We ran r²SCAN+rVV10 on the band of the Al-N stretch of NH2 bonded to Al (mixed with the motion of the slab's own bonds; the lower in wavenumber of 2 such; 5 modes per cell) at the reacting site before the step N-H* + HfCl4 → N-HfCl3* + HCl on NH2/H-terminated AlN(10-10) (one NH2 on each surface Al, one H on each surface N) (slab model with a cell area of 0.9 nm²) and found that its harmonic wavenumber of the band's lowest mode is 706 cm-1 and its harmonic wavenumber of the band's highest mode is 723 cm-1.

We ran r²SCAN+rVV10 on the band of the antisymmetric deformation of CH3 bonded to Al (2 modes per cell) at the reacting site before the step O-AlMe(OiPr)* + H2O → O-Al(OH)(OiPr)* + CH4 (earlier: AlMe2(OiPr) monomer binds at O-H and loses Me as CH4) on amorphous InGaZnO4 with 6.9 OH per nm² (1.2 nm² cell) (remark: such values missed their lab check in r2SCAN+rVV10; one small patch, and a learned potential made the glass) and found that its harmonic wavenumber of the band's lowest mode is 1441 cm-1 and its harmonic wavenumber of the band's highest mode is 1447 cm-1.

When the band of the antisymmetric Ge-H stretch of GeH3 bonded to Si (4 modes per cell) at the reacting site after the step Ge2H6(g) → GeH3* + GeH3* (at an adatom and the nearest rest atom (bare Si and bare Si)) on clean Si(111)(2×2) with adatoms (slab model with a cell area of 1.5 nm²) is calculated with r²SCAN+rVV10 (remark: the product may have lower forms), the harmonic wavenumber of the band's lowest mode is 2128 cm-1 and the harmonic wavenumber of the band's highest mode is 2143 cm-1.

We ran r²SCAN+rVV10 on the band of the rock of CH3 bonded to N (mixed with the antisymmetric N-C stretch of CH3 bonded to N; the lower in wavenumber of 2 such; 9 modes per cell) at the reacting site after the step Hf-O-H* + Zr(NMe2)4 → Hf-O-Zr(NMe2)3* + HNMe2 (earlier: HfCl4 binds at O-H and loses Cl as HCl, then H2O replaces the grafted group's Cl with OH, releasing HCl (three times)) on α-cristobalite SiO2(101) with 4.9 single silanols per nm² (1.6 nm² cell) (remark: such values missed their lab check in r2SCAN+rVV10; the product may have lower forms) and found that its harmonic wavenumber of the band's lowest mode is 1065 cm-1 and its harmonic wavenumber of the band's highest mode is 1147 cm-1.

When the band of the antisymmetric stretch of H bonded to Mo and Si (mixed with the symmetric stretch of H bonded to Mo and Si; 4 modes per cell) at the reacting site after the step Si2H6 → SiH3* + SiH3* on clean Mo(110) (slab model with a cell area of 1.1 nm²) is calculated with r²SCAN+rVV10 (remark: such values missed their lab check in r2SCAN+rVV10; the product may have lower forms), the harmonic wavenumber of the band's lowest mode is 1002 cm-1 and the harmonic wavenumber of the band's highest mode is 1009 cm-1.

We ran r²SCAN+rVV10 on the band of the Ir-H stretch of IrH bonded to 9 Ir (2 modes per cell) at the reacting site after the step H2 → H* + H* (H2 dissociates at a bond to H) on clean Ir(111) (slab model with a cell area of 1.0 nm²) (remark: such values missed their lab check in r2SCAN+rVV10; the product may have lower forms) and found that its harmonic wavenumber of the band's lowest mode is 2195 cm-1 and its harmonic wavenumber of the band's highest mode is 2199 cm-1.

When the band of the symmetric C-H stretch of CH3 bonded to C (4 modes per cell) at the reacting site after the step Hf(NEtMe)4 → Hf(NEtMe)3* + NEtMe* on bare Ge(100), with buckled dimers (p(2×2)) (1.3 nm² cell) is calculated with r²SCAN+rVV10 (remark: the product may have lower forms), the harmonic wavenumber of the band's lowest mode is 2985 cm-1 and the harmonic wavenumber of the band's highest mode is 3016 cm-1.

When the band of the antisymmetric C-H stretch of CH3 bonded to N (4 modes per cell) at the reacting site before the step SiMe3* → SiMe2* + Me* (earlier: SiMe3(NMe2) dissociates at its bond to NMe2) on clean Al(111) (slab model with a cell area of 1.1 nm²) is calculated with r²SCAN+rVV10 (remark: such values missed their lab check in r2SCAN+rVV10), the harmonic wavenumber of the band's lowest mode is 3035 cm-1 and the harmonic wavenumber of the band's highest mode is 3067 cm-1.